First-principles data

Q: What does r2SCAN give for the (110) surface of TiOF (space group P4/mmm)?
A: The WF is 2.85 eV.

Task: estimate the RPBE result for the (111) Pd4 Si1 Zn1 surface (space group Pnma).
Answer: WF 4.40 eV

Task: estimate the r2SCAN+rVV10 result for the (211) Nb3 Rh1 surface (space group Pm3̄n).
Answer: WF 4.04 eV

Task: estimate the r2SCAN result for the (310) surface of Ti2Ni2Ga (space group P42/mnm) (no spin).
Answer: WF 4.27 eV

Q: What does r2SCAN give for the (211) Hf1 Zn1 surface (space group Pm3̄m)?
A: The WF is 3.89 eV.

Q: What does r2SCAN give for the (312) Si1 Ti2 surface (space group I4/mcm)?
A: The WF is 3.90 eV.

Q: What does r2SCAN give for the (303̄1) ordered Hf₀.₂₅Ti₀.₇₅ surface (space group P6₃/mmc)?
A: The WF is 3.87 eV.

Q: What does r2SCAN give for the (11-20) surface of La3Pt2 (space group R-3)?
A: The WF is 2.63 eV.

Task: estimate the r2SCAN result for the (131) N6 Ta1 Ti5 surface (space group C2/m).
Answer: WF 2.77 eV

Task: estimate the r2SCAN result for the (102) Ga1 Hf4 Ni1 surface (space group P4/mcc).
Answer: WF 3.66 eV

Q: What does r2SCAN give for the (401̄) Al5 Cu4 Ni1 surface (space group C2/m) (no spin)?
A: The WF is 4.51 eV.

Task: estimate the r2SCAN result for the (101̄0) N1 Si3 Ta5 surface (space group P6₃/mcm).
Answer: WF 4.80 eV